H_i defect in amorphous In-Si oxide, cation ratio In:Si = 5:1, model 5 (155 atoms/cell); HISS (remark: a learned potential made the glass; the activation energy is too high, to judge by measurements on In-Ga-Zn oxides); long-range migration barrier from the deepest site (charge +1): 1.35 eV